compound  system  method  remark  transition level above valence band of GaAs (0/-1) [eV]
a Ga vacancy near the interface of Al2O3 on Ga-terminated GaAs(001)  0.8 Å into the GaAs from interface 1, the upper cation-terminated (001) face of GaAs against Al2O3, at a site bonded to 2 As + 2 O  HISS  one site in one model; a metastable level in HSE06; the same calculation in HSE06 missed its lab check  0.14